K2AlInTe4 (space group I-42m) by SevenNet-0 (machine-learned potential) -> average volume per atom 35.3 Å³/atom